Computed values

According to PBEsol, Si2CGe in Pm (ε_[001] = +2.4%, uniaxial) has a distance from Si to its farthest first-shell neighbor of 2.401 Å. According to PBE, Zr2Ti2Si3Ge in Pm (+2.4% biaxial strain in the (100) plane) has a distance from Si to its farthest first-shell neighbor of 3.012 Å and a strain perpendicular to the (100) plane of -1.743 %. At the PBE level, Co4NiSi10 in C2/m (ε_[001] = -0.8%, uniaxial) shows a distance from Si to its farthest first-shell neighbor of 2.704 Å and an avg. transverse strain εT of 0.297 %. According to PBE, CoNi3Si8 in Cmmm (ε_[001] = -1%, uniaxial) has a distance from Si to its farthest first-shell neighbor of 2.727 Å and an avg. transverse strain εT of 0.298 %. According to PBE, Hf3Co2Si3 in Cmcm ((001) in-plane biaxial strain of +1%) has a distance from Si to its farthest first-shell neighbor of 3.041 Å and a strain perpendicular to the (001) plane of -0.594 %. At the r2SCAN level, ZrTi3Si8 in Amm2 (+1.5% uniaxial strain along [100]) shows a distance from Si to its farthest first-shell neighbor of 3.175 Å and an avg. transverse strain εT of -0.373 %. According to PBE, Pd3Ni5Si8 in Pm (+1.5% biaxial strain in the (010) plane) has a distance from Si to its farthest first-shell neighbor of 2.702 Å and a strain perpendicular to the (010) plane of -2.548 %. At the PBE level, Pt3PdGeSi3 in Pm ((001) in-plane biaxial strain of +0.8%) shows a distance from Si to its farthest first-shell neighbor of 2.974 Å and a strain perpendicular to the (001) plane of -0.799 %. According to PBEsol, Na2SiO3 in Cmc21 has a distance from Si to its farthest first-shell neighbor of 1.693 Å. At the PBEsol level, SiO2 in C2/c (ε_[001] = -0.8%, uniaxial) shows a distance from Si to its farthest first-shell neighbor of 1.622 Å. At the PBEsol level, SnGe3Si2N8 in Pm (-0.5% uniaxial strain along [100]) shows a distance from Si to its farthest first-shell neighbor of 1.806 Å and an avg. transverse strain εT of 0.121 %. According to r2SCAN, Ti2IrPdSi4 in Pm ((001) in-plane biaxial strain of -1.5%) has a distance from Si to its farthest first-shell neighbor of 3.051 Å and a strain perpendicular to the (001) plane of 2.557 %. According to PBEsol, MnVSi2 in P21 (ε_[010] = -3.6%, uniaxial) has a distance from Si to its farthest first-shell neighbor of 2.939 Å and an avg. transverse strain εT of 0.992 %. At the r2SCAN level, Zr2WTiSi4 in Pm (ε_[100] = -0.8%, uniaxial) shows a distance from Si to its farthest first-shell neighbor of 2.828 Å and an avg. transverse strain εT of 0.209 %. According to PBE, ordered Sn0.5Ge0.25Si0.25 in Pmm2 (ε_[100] = -0.75%, uniaxial) has a distance from Si to its farthest first-shell neighbor of 2.632 Å and an avg. transverse strain εT of 0.173 %. At the PBEsol level, ordered Hf0.25Ti0.75Si in Pmmm (ε_[001] = -1.5%, uniaxial) shows a distance from Si to its farthest first-shell neighbor of 2.894 Å and an avg. transverse strain εT of 0.595 %. According to PBE, ordered Hf0.5Ti0.5Si in P21/m ((100) in-plane biaxial strain of +3%) has a distance from Si to its farthest first-shell neighbor of 2.870 Å and a strain perpendicular to the (100) plane of -1.572 %. At the PBEsol level, Ti7NiSi8 in Cm ((100) in-plane biaxial strain of -0.8%) shows a distance from Si to its farthest first-shell neighbor of 2.774 Å and a strain perpendicular to the (100) plane of 0.632 %. According to PBEsol, ordered Zr0.25Ti0.75Si in Pm ((100) in-plane biaxial strain of +2%) has a distance from Si to its farthest first-shell neighbor of 2.890 Å and a strain perpendicular to the (100) plane of -1.155 %. According to r2SCAN, TiSi2GeO8 in P-1 (at a pressure of 4 GPa) has a distance from Si to its farthest first-shell neighbor of 1.832 Å and a volume change of -1.434 %. At the r2SCAN level, ordered WGe0.25Si1.75 in Amm2 (at a pressure of 2 GPa) shows a distance from Si to its farthest first-shell neighbor of 2.658 Å and a volume change of -0.855 %. At the r2SCAN level, ordered Sn0.75Si0.25O2 in P2/m (at a pressure of 5 GPa) shows a distance from Si to its farthest first-shell neighbor of 1.913 Å and a volume change of -2.070 %. According to PBE, HfNiSi2 in Pmma (at a pressure of 3 GPa) has a distance from Si to its farthest first-shell neighbor of 2.750 Å and a volume change of -2.124 %. According to r2SCAN, IrNi3Si4 in Pm ((010) in-plane biaxial strain of -1.5%) has a distance from Si to its farthest first-shell neighbor of 2.692 Å and a strain perpendicular to the (010) plane of 1.922 %.